β-Si3N4(0001) with 6.0 NH2 and 6.0 NH per nm², C atom (in C6H16HfN2; bonded to 3 H and N; one of 2 alike) of the adsorbed product of the step N-H* + N-Hf(NEtMe)3* → (N)2Hf(NEtMe)2* + HNEtMe (earlier: Hf(NEtMe)4 binds at N-H and loses NEtMe as HNEtMe), coverage 0.67 per nm² / r²SCAN ΔSCF on r²SCAN+rVV10 geometries (remark: its lab check passed, but had no case like this; the product may have lower forms) / C 1s binding energy (referenced to the vacuum level of the adsorbate-free surface, calibrated to one measured line): 289.67 eV
gas-phase reaction CH2CHCHCH2 → CH2CCCH2 + H2 / PBE0-D3(BJ) / transition-state imaginary frequency, given as a positive number: 1972 cm-1 / d_TS(C-H), breaking bond: 1.516 angstrom / length of the forming H-H bond at the TS: 1.005 angstrom